DFT results

Compound & Symmetry & System & Functional & Result \\
\hline
cesium lead aluminum selenide CsPbAlSe$_{3}$ & Cmcm & - & r²SCAN+rVV10 & Se 4p PDOS per atom integrated over occupied states 4.7; Se 4p-band center vs. VBM (occupied states) -2.36 eV \\
TlGa(SeO$_{4}$)$_{2}$ & C2/m & - & r²SCAN & mean Bader effective charge Q$_{B}$ of Tl 0.89 e; mean Bader effective charge Q$_{B}$ of Ga 2.12 e; mean Bader effective charge Q$_{B}$ of Se 3.00 e; mean Bader effective charge Q$_{B}$ of O -1.13 e \\
magnesium manganese tin chloride MgMnSnCl$_{6}$ & P$\bar{3}$1c & - & r²SCAN+U+rVV10 & distance between the nearest magnesium and chlorine atoms 2.50 Å; distance between the nearest manganese and chlorine atoms 2.53 Å; distance between the nearest tin and chlorine atoms 2.85 Å \\
Pd$_{8}$GeSb$_{2}$ & Immm & 121Sb Mössbauer effect & r²SCAN & Sb isomer shift relative to InSb 1.80 mm/s; Sb quadrupole coupling constant -2.15 mm/s; principal EFG component V$_{zz}$ at the Sb site 4.91 ×10²¹ V/m²; Sb quadrupolar asymmetry parameter η$_{Q}$ 0.79 \\
Au2InBi & Pm & - & r²SCAN & Au 5d PDOS per atom integrated over occupied states 9.6; centroid of the occupied Au 5d PDOS (E$_{F}$ = 0) -4.77 eV; In 5s PDOS per atom integrated over occupied states 1.5; centroid of the occupied In 5s PDOS (E$_{F}$ = 0) -5.01 eV; In 5p PDOS per atom integrated over occupied states 1.9; centroid of the occupied In 5p PDOS (E$_{F}$ = 0) -3.60 eV \\
zirconium molybdenum carbide Zr$_{4}$MoC$_{5}$ & R$\bar{3}$m & - & r²SCAN & g(E$_{F}$) 0.24 per eV per atom \\
Np2ClF5 & Immm & - & r²SCAN shifted to the HSE06 gap & photon energy hν at the 1 per micron onset of direct absorption 3.95 eV; computed absorption onset energy minus bandgap 0.13 eV; photon energy hν at the 10 per micron onset of direct absorption 6.25 eV; optical absorption coefficient for vertical transitions at a wavelength of 589 nm 0.00 per μm; ideal solar cell efficiency η (thickness L = 0.5 μm, direct absorption) 0.1 % \\
Fe$_{12}$SiB$_{5}$ & Immm & - & r²SCAN & Si atomic magnetic moment μ(Si) -0.10 μB \\
Ag$_{4}$MnGe$_{2}$S$_{7}$ & Cc & - & r²SCAN & m$_{h}$ at 4° to [001] 1.8 m₀; m*$_{h}$,b 2.5 m₀; effective hole mass along a direction tilted 4° from the normal to the b–c plane 6.2 m₀ \\
NaCu(IO$_{3}$)$_{3}$ & P$\bar{1}$ & - & r²SCAN & average electron effective mass 28.00 m₀ \\
barium palladium silver nitride Ba$_{6}$PdAg$_{2}$N & P2$_{1}$/c & - & r²SCAN & E$_{form}$ -0.35 eV per atom \\
CuRuO(AsO$_{4}$) & P$\bar{1}$ & - & HSE & computed smallest direct gap 1.54 eV \\